Calculated properties

compound  space group  theory  remark  lowest optical phonon at the zone centre (negative if imaginary) [cm⁻¹]
LiYbCd  P-6m2  MACE-MPA-0 (machine-learned potential)  -  43.72
Fe3Co3Ni  I4mm  SevenNet-l3i5 (machine-learned potential)  doubtful: it relaxed to a cell whose proportions differ from the given one's by over 8%  96.78